A C atom (in C8H20HfO4; bonded to 2 H, O and C; C-O 1.41 Å, C-C 1.52 Å; one of 3 alike) of reacted Hf(OEt)4 (split into C6H15HfO3 (on O) and C2H5O (on Si)) on amorphous SiO2 with 4.1 OH per nm² (coverage 0.34 per nm²) was studied in r²SCAN ΔSCF on r²SCAN+rVV10 geometries (remark: its lab check passed, but had no case like this; one small patch, and a learned potential made the glass; the surface is metastable, as it has a lower form; other products may be lower), where its C 1s binding energy (referenced to the vacuum level of the adsorbate-free surface, calibrated to one measured line) equals 291.37 eV. An O atom (bonded to 2 In, 1 Ga and 1 Zn at 1.91 to 2.20 Å) in InGaZnO₄ (amorphous, quench rate = 3 K/ps) (pristine, quenched model 4) was studied in HSE06 on r²SCAN geometries (remark: such values missed their lab check; a learned potential made the glass), where its ¹⁷O quadrupolar coupling constant C_Q equals 1.23 MHz.